DFT results

According to UppASD on a fit to orders in HSE06, orthorhombic SrMn2As2 [Pnma] has an AFM transition temperature T_N (as used in spin dynamics) of 337 K, a frequency at the top of the magnon spectrum at 300 K of 16.5 THz and a highest-energy magnon linewidth at 300 K of 3.4 THz.